r²SCAN gives ZrTiN2 in P4/mmm (remark: doubtful: it includes the strain energy of another functional's geometry) an energy of mixing from TiN and ZrN in the Fm-3m structure of 76.27 meV/atom.